At the r2SCAN meta-GGA level, CGa$_2$V$_6$ (#139) (-0.75% (100) biaxial strain) shows a lattice constant c of 6.890 Å, a density of 6.594 g/cm³, a mean distance to the nearest neighbour of 2.154 Å, a shortest distance from C to its first shell of neighbours of 1.964 Å and a longest distance from C to its first shell of neighbours of 2.042 Å.